ScInN2 in R-3m, neutral vacancy on the N sublattice, under +1.6% of biaxial strain in the (0001) plane ({111} on the underlying cubic axes), 28-atom cell, from the pure elements by DFT (PBE) (remark: doubtful: it includes the strain energy of another functional's geometry) => E_form 2.62 eV
WMoGe2Si2 in Cmmm, neutral vacancy on the Ge sublattice, 36-atom cell, from the pure elements by r2SCAN+D3(BJ) (remark: doubtful: it includes the strain energy of another functional's geometry) => E_form 1.93 eV
Be2Si2As3P in Pm, neutral vacancy on the As sublattice (site 2 of 3), 32-atom cell, from the pure elements by DFT (PBE) (remark: doubtful: it includes the strain energy of another functional's geometry) => E_form 2.19 eV
B20 NiSi, neutral antisite Ni on the Si sublattice, 32-atom cell, Ni-rich by SevenNet-l3i5 (machine-learned potential) => E_form -2.02 eV
InGa2P3 in I-4m2, neutral vacancy on the In sublattice, 30-atom cell, from the pure elements by PET-OMat-S (machine-learned potential) => E_form 3.57 eV
cubic spinel CdIn2O4, neutral H interstitial defect, 28-atom cell, from the pure elements by LAK (remark: doubtful: it includes the strain energy of another functional's geometry) => E_form 1.21 eV
LiAu2 in P-3m1, neutral Li interstitial, under +1.2% of biaxial strain in the (0001) plane ({111} on the underlying cubic axes), 27-atom cell, Li-rich by DFT (PBEsol) (remark: doubtful) => E_form 1.07 eV
MgCdS2 in P3m1, neutral Cd-on-Mg antisite, 36-atom cell, from the pure elements by DFT-LDA (remark: doubtful: it includes the strain energy of another functional's geometry) => E_form 1.51 eV
NbWSe4 in Pmmn, neutral Nb vacancy, 24-atom cell, from the pure elements by DFT-LDA (remark: doubtful: it includes the strain energy of another functional's geometry) => E_form 5.18 eV
2H-CuGaO2 in P63/mmc, neutral Cu vacancy, 32-atom cell, from the pure elements by DFT (PBEsol) => E_form 1.12 eV
NaBi3 in P63/mmc, neutral vacancy on the Bi sublattice, 24-atom cell, Bi-rich by PBE+D3(BJ) => E_form 0.63 eV
NbTiS4 in P-6m2, neutral Ti-on-Nb antisite, 24-atom cell, from the pure elements by r2SCAN+D3(BJ) => E_form -0.26 eV
Ge5SiN8 in I-4, neutral Si interstitial, 28-atom cell, from the pure elements by revPBE+D3(BJ) (remark: doubtful: it includes the strain energy of another functional's geometry) => E_form 4.30 eV
ZnAl6 in R-3m, neutral vacancy on the Al sublattice (site 2 of 3), 28-atom cell, Al-rich by r2SCAN meta-GGA (remark: doubtful: it includes the strain energy of another functional's geometry) => E_form 1.03 eV
Si3C in P-4m2, neutral Si interstitial, 32-atom cell, Si-rich by DFT (PBE) => E_form 1.89 eV
WMoTe4 in Pmma, neutral vacancy on the Mo sublattice, 24-atom cell, from the pure elements by PET-MAD-S 1.6 (machine-learned potential) (remark: doubtful: it includes the strain energy of another functional's geometry) => E_form 2.73 eV
Li2Fe2PAs in Cmm2, neutral antisite Fe on the P sublattice, under +1% of biaxial strain in the (110) plane, 24-atom cell, from the pure elements by SevenNet-l3i5 (machine-learned potential) => E_form 3.04 eV
NbS2, neutral S vacancy in a sheet, 36-atom cell, S-rich by DFT (PBE) => E_form 1.55 eV
MgCd3Zn2S6 in P3m1, neutral antisite Mg on the S sublattice (site 4 of 6), 36-atom cell, from the pure elements by DFT (PBE) => E_form 5.54 eV
SnBiSbTe4 in R3m, neutral antisite Sb on the Sn sublattice, 28-atom cell, from the pure elements by rev-vdW-DF2 => E_form 0.91 eV
B19 TiPt in Pmma, neutral antisite Ti on the Pt sublattice, 32-atom cell, Ti-rich by r2SCAN meta-GGA => E_form -0.01 eV
RhNiAs in P4/nmm, neutral vacancy on the As sublattice, 24-atom cell, from the pure elements by PET-OMat-S (machine-learned potential) => E_form 2.98 eV
Cd3ZnSSe3 in R3m, neutral vacancy on the Zn sublattice, 32-atom cell, from the pure elements by PET-OMat-S (machine-learned potential) => E_form 3.39 eV
GaAlAs2 in Cm, neutral antisite As on the Ga sublattice (site 3 of 3), 36-atom cell, from the pure elements by r2SCAN meta-GGA => E_form 2.33 eV